DFT results

* bare InP(111)A(2×2) slab, reaction CBr4(g) → CBr3* + Br* (dissociative adsorption; CBr3 goes to the P atom and Br to the In atom) at two bonded surface atoms (bare In and bare P), periodic surface cell, 1.80 nm²: rev-vdW-DF2//r2SCAN+rVV10 (remark: r2SCAN+rVV10 missed its lab check on barriers; a spin crossing wasn't calculated) activation energy from the adsorbed state 0.26 eV, transition-state energy relative to the separated reactants -0.24 eV, activation energy for the back reaction 0.90 eV, overall energy barrier (largest rise from any state to a later one) 0.26 eV